Computed values

r2SCAN predicts that PdTi2C [P6_3/mmc, No. 194] has a Ti 3d PDOS per atom integrated over occupied states of 2.8, a Ti 3d-band center vs. EF (occupied states) of -2.60 eV, a Pd 4d PDOS per atom integrated over occupied states of 9.3, a Pd 4d-band center vs. EF (occupied states) of -3.50 eV, a C 2p PDOS per atom integrated over occupied states of 3.3 and a C 2p-band center vs. EF (occupied states) of -3.65 eV.
r2SCAN gives Ni7Sc3B2 [R-3m, No. 166] an average volume per atom of 12 A^3/atom.
r2SCAN gives NpNaRb2O4 [P2/m, No. 10] a net magnetic moment μ of 0.2 μB per atom.
r²SCAN+U predicts that RuNiNaF6 [C2/m, No. 12] has a net magnetic moment μ of 0.1 μB per atom.
r2SCAN predicts that NiMnP2 [Pmc2_1, No. 26] has a Mn 3d partial density of states at the Fermi level per eV per Mn atom of 0.66, a Ni 3d partial density of states at the Fermi level per eV per Ni atom of 0.30 and a P 3p partial density of states at the Fermi level per eV per P atom of 0.15.
r²SCAN+rVV10 gives V3CrSe8 [R-3m, No. 166] a spontaneous magnetization of 0.016 T and a degree of spin polarisation at the Fermi energy of 53 %.
HSE06 gives FeGeO3 clinopyroxene [C2/c, No. 15] a largest sphere-integrated Fe moment magnitude of 3.50 μB.
r2SCAN predicts that IrRh2Ni [I4/mmm, No. 139] has a Ni 3d PDOS per atom integrated over occupied states of 8.7, a Ni 3d-band center vs. EF (occupied states) of -2.09 eV, a Rh 4d PDOS per atom integrated over occupied states of 8.2, a Rh 4d-band center vs. EF (occupied states) of -3.19 eV, an Ir 5d PDOS per atom integrated over occupied states of 7.8 and an Ir 5d-band center vs. EF (occupied states) of -3.65 eV.
r2SCAN predicts that Cu2RhFe [I-4m2, No. 119] has a NN Fe–Cu separation of 2.58 Å, a NN Fe–Rh separation of 2.58 Å and a NN Rh–Cu separation of 2.58 Å.
HSE06 gives EuLiB3S6 [Cc, No. 9] a theoretical band gap of 2.5 eV.
r2SCAN gives Al4Ni [C2/c, No. 15] a Ni 3d PDOS per atom integrated over occupied states of 8.9, a Ni 3d-band center vs. EF (occupied states) of -3.04 eV, an Al 3p PDOS per atom integrated over occupied states of 2.2 and an Al 3p-band center vs. EF (occupied states) of -4.53 eV.
r²SCAN+rVV10 predicts that Ge3As2Te6 [R3m, No. 160] has an interband contribution to ε2 at 3 eV of 11 and an interband contribution to ε2 at 5 eV of 5.2.
r2SCAN gives Ca2PtGa [P21/m] a modulus of elasticity in shear of 18.9 GPa, an elastic modulus (E) of 50.3 GPa, a transverse contraction ratio of 0.33, a theoretical density of 5.75 g/cc, a bulk modulus under hydrostatic loading of 49.2 GPa and a universal anisotropy index A^U of 0.29.
r2SCAN predicts that ScCu2Zn9 [P6/mmm] has a real part ε1 of the complex permittivity for 633 nm light of -12 and an imaginary part of the relative permittivity at 633 nm of 31.
r²SCAN+rVV10 gives PtRb2Te2 [Immm, No. 71] an average Bader charge of Rb of 0.77 e, an average Bader charge of Pt of -0.52 e and an average Bader charge of Te of -0.51 e.
r²SCAN+rVV10 gives Pb(SCN)2 [C2/c] a heat of formation of 0.0 eV per atom. In the lab, it shows a formation enthalpy of 27.5 kcal/mol (298 K).
r²SCAN+rVV10 predicts that Ce2SI2 [R-3m, No. 166] has a theoretical band gap of 0.0 eV.
r2SCAN predicts that Sr2Pt2In [C2/c] has an interband contribution to ε2 at 0.5 eV of 58, an interband contribution to ε2 at 0.75 eV of 36, an interband contribution to ε2 at 1 eV of 35, an interband contribution to ε2 at 1.25 eV of 29, an interband contribution to ε2 at 1.5 eV of 21 and an interband contribution to ε2 at 2 eV of 15.
HSE06 predicts that SnK8Sb4 [Fd-3m, No. 227] has a theoretical band gap of 0.8 eV.
r²SCAN shifted to the HSE06 gap predicts that ScGeNbO6 [P4_2nm, No. 102] has an ordinary refractive index at 589 nm of 2.15 and a nc(589 nm) of 2.26.
GW (G₀W₀@r²SCAN) gives RbYSeO3Cl2 [P-1, No. 2] a theoretical smallest direct gap of 7.88 eV, a Z factor at the valence band edge of 0.80, a Z_CBM of 0.83, a theoretical SOC-corrected band gap of 7.78 eV and a theoretical SOC-corrected minimum direct gap of 7.87 eV.
r2SCAN predicts that AlMn3Ti2 [P4/mmm, No. 123] has a CIE 1976 lightness of 74, an a* value of 2, a CIE b* of 2 and a chroma in the CIE L*a*b* colour space of 3.
HSE06 gives CsGdZnTe3 [Cmcm] a theoretical smallest direct gap of 2.15 eV and a theoretical SOC-corrected band gap of 1.87 eV. As measured, CsGdZnTe3 (Cmcm) has a band gap of 2.12 eV (orthorhombic, approximate).
r²SCAN+U+rVV10 predicts that Cr2In3Br9 [P3m1, No. 156] has an average volume per atom of 29 A^3/atom.
GW (G₀W₀@r²SCAN) predicts that PdCs2Cl4 [P4/mmm, No. 123] has a theoretical band gap of 4.6 eV.
r²SCAN+rVV10 gives GaGeSe [R-3m, No. 166] an effective mass of electrons in the (001) plane of 0.13 mₑ and a me* along c of 0.088 mₑ.
r²SCAN+rVV10 predicts that Tl2Se [P-3m1] has a Tl 6s PDOS per atom integrated over occupied states of 1.7, a Tl 6s-band center vs. EF (occupied states) of -5.97 eV, a Tl 6p PDOS per atom integrated over occupied states of 1.2, a Se 4p PDOS per atom integrated over occupied states of 4.5 and a Se 4p-band center vs. EF (occupied states) of -3.08 eV.
r2SCAN gives AlZn2AgSr [Imm2, No. 44] an unscreened Drude plasma energy of 5.81 eV, a lowest unscreened intraband plasma energy over electric-field directions of 5.13 eV, a lowest bulk plasmon energy of 10.34 eV, a plasmonic quality factor −ε1/ε2 at 633 nm of 0.77, a solar absorptance of an opaque sample of 29 % and a visible transmittance T_vis at a film thickness of 10 nm of 28 %.
r2SCAN predicts that NiTi4Zr [P4/mmm, No. 123] has an unscreened Drude plasma energy of 3.60 eV, a lowest unscreened intraband plasma energy over electric-field directions of 3.14 eV, a lowest bulk plasmon energy of 16.70 eV, a plasmonic quality factor −ε1/ε2 at 633 nm of 0.45, a solar absorptance of an opaque sample of 37 % and a visible transmittance T_vis at a film thickness of 10 nm of 26 %.
r²SCAN+rVV10 gives RbAgBiCl6 [C2] a magnitude of the Ag spin magnetic moment with spin-orbit coupling of 0.40 μB.
r²SCAN+rVV10 gives CoRb2S2 [Ibam, No. 72] an average Bader charge of Rb of 0.79 e, an average Bader charge of Co of 0.84 e and an average Bader charge of S of -1.21 e.
r2SCAN predicts that Ag5Ca4Ba [P4/mmm, No. 123] has a heat of formation of -0.3 eV per atom.